Calculated properties

RuNbO4 in I4_1md, #109, (110)-oriented surface, terminated by 2 O, with RuNb beneath
functional: DFT-r2SCAN
E_vac − EF: 6.2 eV

Sc7Pd2Se2 in Imm2, #44, (100)-oriented surface, Sc7Pd2Se2-terminated, with Sc7Pd2Se2 beneath
functional: DFT-r2SCAN
E_vac − EF: 3.2 eV

Cu2ZnGeTe3S in Cm, #8, (10-1)-oriented surface, Cu2Zn-terminated, with Te beneath
functional: r²SCAN+rVV10
E_vac − EF: 5.2 eV

Zr2NiPdCu2In2 in P-4m2, #115, (101)-oriented surface, terminated by a half layer of In, with NiPd beneath
functional: DFT-r2SCAN
E_vac − EF: 4.5 eV

Ti3Mn2In in P4/mmm, #123, (101)-oriented surface, terminated by a half layer of TiIn, with Ti beneath
functional: DFT-r2SCAN
E_vac − EF: 3.9 eV

Sc4S3 in Cmmm, #65, (110)-oriented surface, terminated by a half layer of S, with 2 Sc beneath
functional: DFT-r2SCAN
E_vac − EF: 4.4 eV

LiSmGe in P-62m, #189, (11-21)-oriented surface, Li-terminated, with Ge beneath
functional: DFT-r2SCAN
E_vac − EF: 3.1 eV

Cu2CdIn2Se5 in Cm, #8, (100)-oriented surface, CuSe-terminated, with InSe beneath
functional: r²SCAN+rVV10
E_vac − EF: 5.6 eV

SrGe2 in P-3m1, #164, (01-11)-oriented surface, Ge-terminated, with Sr beneath
functional: DFT-r2SCAN
E_vac − EF: 3.7 eV

8H-SiC, (10-10)-oriented surface, terminated by a half layer of Si2C2, with Si3C3 beneath
functional: DFT-r2SCAN
E_vac − EF: 4.8 eV
measured: SiC (6H, P63mc): work function 4.7 eV (300 K, n-type)

Ca6Cu2Sn7 in C2/m, (100) surface, ending in Ca over Sn
functional: DFT-r2SCAN
E_vac − EF: 2.2 eV

NdCu4Al8 in I4/mmm, #139, (110)-oriented surface, terminated by a half layer of NdCu2, with 2 Al beneath
functional: DFT-r2SCAN
E_vac − EF: 3.4 eV

V7S8 in P-1, #2, (-221)-oriented surface, terminated by V2S2 (out of V7S8), with V7S8 beneath
functional: DFT-r2SCAN
E_vac − EF: 4.4 eV

DyCoGa5 in P4/mmm, #123, (101)-oriented surface, Ga-terminated, with Ga and CoGa beneath
functional: DFT-r2SCAN
E_vac − EF: 4.5 eV

TbAl4 in Imma, (011) surface, ending in half a plane of Al over Tb
functional: DFT-r2SCAN
E_vac − EF: 3.2 eV

AgMgSn2Te4 in P2/m, #10, (001)-oriented surface, terminated by a half layer of AgSn, with Te beneath
functional: r²SCAN+rVV10
E_vac − EF: 4.5 eV